Calculated properties

[HSE06 on r²SCAN geometries] amorphous InZnO_x (In/Zn = 2/1), In atom (bonded to 5 O at 2.06 to 2.30 Å), pristine, quenched model 7 (remark: such values missed their lab check, which had only other elements; a learned potential made the glass): indium-115 quadrupolar coupling C_Q = 226 MHz
[r²SCAN+rVV10] clean a-Al2O3 slab, surface O atom (bonded to 3 Al; 1.3 Å below the adsorbate-free surface's top heavy atom) beside intact adsorbed PH3, adsorbed at a surface density of 0.90 × 10¹⁴ per cm² (remark: one small patch, and a learned potential made the glass): minimum O–Al bond length = 1.71 Å, O-Al bond length (max) = 2.04 Å
[r²SCAN+rVV10] monoclinic P21/c ZrO2 (001) film sandwiched between short-circuited Rh(110) electrodes, 8 cation planes thick, clamped to the polar phase's lattice, twofold axis a along the polar phase's long axis, fcc Rh strained to fit the film, abrupt single-domain model, at the narrower of its two interfaces (remark: not checked against measurements): interfacial separation (outermost film cations to first electrode plane) = 2.60 Å, Δz_buckling (first electrode layer) = 0.19 Å, Bader charge per unit area of the electrode half nearer the interface = 0.08 e/nm², Bader atomic charge averaged over the film's outermost O atoms = -1.20 e, maximum vertical offset Δz of the film's O from its outermost cations (positive toward the electrode) = 1.17 Å
[RPBE] Al at the Ir(111)/Ti(0001) coincidence interface, areal solute density 1/1.02 nm⁻², commensurate 16:13 surface cells, θ = 13.9°, ε(Ti) = 2.7%, 2.7% (remark: the same calculation in r2SCAN missed its lab check; an idealized interface, with no sites tried inside the Ti; the interface's composition is only metastable; a lower structure may exist; the conductor would break within itself first): Rice-Wang embrittlement energy per solute atom, signed negative for embrittlers and positive for cohesion enhancers, solute ending up on the Ir fracture surface = -0.39 eV
[rev-vdW-DF2] SiCl4* → SiCl3* + Cl* step on Si-terminated Mo3Si(110) at a N(CH3)2 precoverage of 3.7 nm⁻², surface cell area 1.35 nm² (remark: this method missed its lab check on clean surfaces' barriers; the search may have missed a lower arrangement of the layer; DFT didn't follow the whole path; the clean surface's value is doubtful): ΔETS relative to the clean surface (gas-phase reference for both) = 1.02 eV
[rev-vdW-DF2] ScCl3 adsorbed on Sc/Si-terminated ScSi(010) (axes c < a < b) (remark: this method missed its lab check on binding energies): Gibbs free energy change on adsorption (harmonic) at 200 °C and 10 Pa = -2.62 eV, Gibbs free energy change on adsorption (harmonic) at 300 °C and 10 Pa = -2.35 eV, Gibbs free energy change on adsorption (harmonic) at 400 °C and 10 Pa = -2.08 eV
[r²SCAN+rVV10] hydroxylated hexagonal-phase La2O3 (0001) (OH coverage = 10.0 nm⁻²), reaction O-H* + AlEt3 → O-AlEt2* + C2H6 (first ligand exchange), 1.20 nm² surface cell: ΔZPE‡ (transition state minus adsorbed state) = -0.06 eV, ZPE(TS) − ZPE(separated reactants) = -0.04 eV, zero-point energy correction to the adsorption energy before reaction = 0.02 eV, ΔZPE of reaction (separated reactants → separated products) = 0.05 eV
[TASK on r²SCAN geometries] CdTe (F-43m) with P on 3.12% of the Te sites (4.5×10²⁰ cm⁻³), periodic array of neutral dopants, at the undoped r2SCAN+rVV10 lattice, no spin-orbit coupling (remark: the same calculation in HSE06 missed its lab check): theoretical band gap change of the undoped host at the same hole concentration in a jellium background = 0.016 eV, increase in the absorption threshold energy on adding the same number of holes to the undoped host in jellium = 0.257 eV, hole effective mass from the plasma frequency (undoped host in jellium, same p) = 0.622 m_e, unscreened free-carrier plasma energy of the dopant-free host under p-type jellium doping to the same carrier concentration = 1.00 eV
[PBEsol ΔSCF on HSE06 geometries] SiO2 on Si0.75Ge0.25(001) strained to Si, Si atom (bonded to 2 Si at 2.34 to 2.36 Å and 1 Ge at 2.49 Å; 2.1 Å from the defect's centre; 7.8 Å into the Si0.75Ge0.25 from the interface) at a Si vacancy (charge -1; spin moment 1 μB; 8.9 Å into the Si0.75Ge0.25 from the interface) in a stack (remark: atoms' shifts narrowly missed their lab check; one small model of the interface; the alloy is an ordered stand-in; the frozen core made Si's shifts 12% too large in test molecules): Si 2p core-level shift in the initial-state approximation, relative to the average for atoms inside the Si0.75Ge0.25 in the absence of the defect = -0.27 eV, ΔEB(Si 2p), final-state component, referred to the average line inside the Si0.75Ge0.25 in the defect-free structure = -0.28 eV
[HSE06 band edges on the r²SCAN+rVV10 line-up] short-circuited W(110)/Hf0.5Zr0.5O2(001)/W(110) capacitor with a polar Pca2_1 film, 8 cation planes thick, ordered alloy, bcc W strained to fit the film, single domain, polarization counted from cubic fluorite, with Sn in place of all the outermost cations at its top interface, polarized away from the top interface (remark: this method missed its lab check; an interface reacted): conduction-band offset from the electrode Fermi level (P away from the interface) = 2.75 eV, Schottky barrier for electrons ΦBn (P toward the contact) = 2.53 eV, hole barrier height for polarization directed away from the interface = 3.02 eV, p-type Schottky barrier with polarisation pointing towards the interface = 3.24 eV
[optB86b-vdW on r²SCAN geometries] cubic zirconium nitride ZrN (Fm-3m), In dopant on a Zr site (remark: not checked against measurements): solution energy of In relative to bulk In and bulk Zr = 5.34 eV
[harmonic transition-state theory on r²SCAN+rVV10//rev-vdW-DF2] reaction Cu(P(CH3)3)(Cp)* → Cu(P(CH3)3)* + (Cp)* on Al-terminated θ-CuAl2(001) precovered with 16.4 H per nm², surface cell area 1.83 nm² (remark: the same calculation in rev-vdW-DF2 missed its lab check on clean surfaces' barriers; the saddle has no imaginary mode on a rigid slab; the surface itself rearranges; may include a further rebuilding of the surface; any barrier to entering the layer is left out; may be too fast, as any rise to the separated fragments isn't counted): log10(reaction probability per collision from the gas) at 300 °C, site blocking by the layer ignored = 0.0
[hybrid DFT (HSE06)] monoclinic Ga2O3, Rh dopant on a Ga site, charge +1, spin 1/2, on the Ga site with 6 O at a mean 2.00 Å, about Cs symmetry, nucleus: Ga with 4 O at 1.82 to 1.88 Å, 3.36 Å from the atom with the most spin, mean of 2 alike (remark: the isotropic part lacks core polarization): ⁶⁹Ga A-tensor eigenvalue of least magnitude = -17.3 MHz, gallium-69 hyperfine parameter along the principal axis of second-strongest coupling = -17.9 MHz, gallium-69 hyperfine parameter along the principal axis of strongest coupling = -18.9 MHz
[PBEsol ΔSCF on r²SCAN+rVV10 geometries] (-111) face of monoclinic-phase HfO2 hydroxylated to 2.3 terminal and 2.3 bridging OH nm⁻² with 2.3 coadsorbed H2O nm⁻², N atom (in C4H13N2Si; bonded to 2 C and Si, and to Hf of the surface) of the adsorbed product of the step O-H* + SiH(NMe2)3 → O-SiH(NMe2)2* + HNMe2, adsorbed at a surface density of 0.76 × 10¹⁴ per cm² (remark: its lab check passed, but had no case like this; the product may have lower forms): EB(N 1s) (adsorbate-free surface E_vac = 0, calibrated to one experimental line) = 403.76 eV
[ωB97M-V//ωB97X-D3(BJ)] gas-phase dissociation NbO(OH)(OiPr)2⁺ → Nb(OH)(OiPr)2⁺ + O (remark: not checked against measurements): E_diss at 0 K = 4.00 eV
[HSE06 ΔSCF] Al2O3/4H-SiC(0001), O atom (bonded to 3 Al at 1.90 to 1.93 Å; 2.5 Å from the defect's centre; 2.1 Å into the amorphous Al2O3 from the interface at the C face (000-1) of 4H-SiC) at an O vacancy (charge 0; 2.1 Å into the amorphous Al2O3 from the interface at the C face (000-1) of 4H-SiC) in a stack (remark: atoms' shifts narrowly missed their lab check; one small model of the interface): O 1s binding energy shift relative to the average inside the defect-free amorphous Al2O3 = -0.73 eV
[harmonic transition-state theory on RPBE//rev-vdW-DF2] reaction Ni(CH2CHCH2)(Cp)* → Ni(CH2CHCH2)* + (Cp)* on Ni/Si-terminated NiSi(111) precovered with 3.5 CH3 per nm², surface cell area 1.16 nm² (remark: the layer rearranges into a higher form than its reference, and a lower one may exist; the barrier may be far too high, as the path may not begin at the reactant's lowest pose; may be too fast, as any rise to the separated fragments isn't counted; the reactant is unbound in this method, so this means little): log10(k1/s⁻¹), forward step, T = 200 °C = 1.4, log10(k1/s⁻¹), forward step, T = 300 °C = 3.4, log10(k1/s⁻¹), forward step, T = 400 °C = 4.7
[ωB97X-D3(BJ)] product complex of the gas-phase protolysis Rh(MeCp)(chd) + HBr → Rh(chd)Br + MeCpH, singlet; MeCpH: 1-methylcyclopentadiene, chd: 1,3-cyclohexadiene: r_Rh–C (bond cleaved in the reaction) = 2.14 Å, MBO of the Rh–C bond that breaks in the reaction = 2.02, r_H–Br (bond cleaved in the reaction) = 2.59 Å, MBO of the H–Br bond that breaks in the reaction = 0.00, r(Rh–Br) for the bond made in the reaction = 2.53 Å, Mayer bond index of the Rh-Br bond that the reaction creates = 0.71
[DFT (r2SCAN)] In-substituted wurtzite Zn0.67Mg0.33O (cation-site fraction 4.17%) with compensating cation vacancies (cation-site fraction 2.08%), fully relaxed, single Zn29Mg16In2O48 SQS, single domain (remark: the same calculation in r2SCAN+rVV10 missed its lab check): piezoelectric coefficient d31 = -9.0 pm/V, piezoelectric coefficient d15 = -9.7 pm/V
[rev-vdW-DF2] H:Si0.5Ge0.5(100)-2×1 with both atoms of every dimer singly H-terminated, band of the antisymmetric C-H stretch of CH2 bonded to C and N (one mode per cell) at the reacting site after the step Si-H* + Hf(NEtMe)4 → Si-Hf(NEtMe)3* + HNEtMe, cell area 1.2 nm² (remark: not checked against measurements; one random arrangement of the alloy; the product may have lower forms): IR band intensity per simulation cell (electric field along the surface normal) = 10 km/mol
[binary-encounter-Bethe (BEB) theory on G0W0 levels//ωB97X-D3(BJ)] gaseous PH2Ph, name: phenylphosphine (remark: not checked against measurements): Maxwellian EII rate coefficient at kT_e = 2 eV = 6.5e-16 m³/s, Maxwellian EII rate coefficient at kT_e = 3 eV = 4.8e-15 m³/s, Maxwellian EII rate coefficient at kT_e = 5 eV = 2.9e-14 m³/s, Maxwellian EII rate coefficient at kT_e = 10 eV = 1.4e-13 m³/s
[DFT (PBEsol)] bare Mo(110), band of the skeletal bend at Si bonded to three F and Mo (mixed with the Mo-F stretch of F bonded to Mo and Si; the higher in wavenumber of 2 such; one mode per cell) at the reacting site before the step F* + SiF3* → SiF4 (earlier: SiF4 dissociates at its bond to F), 1.1 nm² cell (remark: not checked against measurements): IR band intensity per simulation cell (electric field along the surface normal) = 30 km/mol
[DFT (r2SCAN)] amorphous multicomponent oxide with In, Ga and Zn cations in a mole ratio of 1:4:1, Ga atom (bonded to 4 O; 3.13 Å from the defect) at interstitial H (charge +1; as a hydroxyl; nearest metals Ga at 2.4 Å, Ga at 2.4 Å, Ga at 2.7 Å, In at 3.1 Å and Ga at 3.1 Å) (remark: not checked against measurements; a learned potential made the glass; without the cell's charged background, about 0.2 eV higher per unit of positive charge; with the core hole its sign may differ): Ga 1s BE shift (initial state only) vs. mean Ga BE of the defect-free film = 0.24 eV, initial-state contribution to the Ga 1s binding energy shift, referenced to the same atom with no defect present = 0.14 eV
[r²SCAN-D4/SMD//B3LYP-D4] aqueous cleavage of the Ge-Ge bond of GeH(OH)2-GeH3 (a cluster model of germanium) by HF with H3O⁺, 3 extra explicit H2O, [preassociated etchant] = 1 M, associative mechanism (remark: this method missed its lab check; ωB97M-V's barriers for Ge and SiGe are far above those from measured etch rates): free energy of activation ΔG_act (25 °C, max. rise from reactants or any prior minimum, even off-path) = 153.7 kJ mol⁻¹, log10 k (Eyring, per bond, k in s⁻¹, 25 °C, 1 M preassociated etchant) = -14.1